Formula; Method; Remark; Singlet TS enthalpy relative to isolated reactants (T = 298 K) [kJ/mol]
homogeneous gas-phase silylation step AlF3 + SiH4 → Al(SiH3)F2 + HF; r2SCAN-D4//ωB97X-D3(BJ); "not checked against measurements; the saddle lies below the separated products"; 136.8